r2SCAN meta-GGA run on hexagonal cesium oxide (Cs7O) (P-6m2, hexagonal) finished: NN Cs–O separation = 2.74 Å, nearest-neighbour Cs–Cs distance = 3.77 Å
r2SCAN+rVV10 run on monoclinic rubidium yttrium scandium telluride (Rb3YSc2Te6) (C2/m, monoclinic) finished: NN Sc–Te separation = 2.97 Å, NN Y–Te separation = 3.08 Å, NN Rb–Te separation = 3.54 Å
r2SCAN meta-GGA run on rhombohedral magnesium zirconium nitride (MgZr2N) (R-3m, rhombohedral) finished: NN Zr–N separation = 2.26 Å, NN Mg–Zr separation = 3.24 Å
r2SCAN meta-GGA run on orthorhombic Mg-Ru-Ga compound MgRuGa (Cmcm, orthorhombic) finished: NN Ru–Ga separation = 2.47 Å, NN Mg–Ru separation = 2.69 Å